Simulation summary

crystal & symmetry & case & theory & surface energy [J/m2] \\
\hline
PdO2 & Pnma & (110) slab & r²SCAN+rVV10 & 1.11 \\
(SF3)(BF4) & P23 & (201) slab & r²SCAN+rVV10 & 0.07 \\
RhSn & P6/mmm & (20-21) surface & DFT-r2SCAN & 1.32 \\
Y2Sc2Te3Se2S2 & P2/m & (001) slab & DFT-r2SCAN & 0.27 \\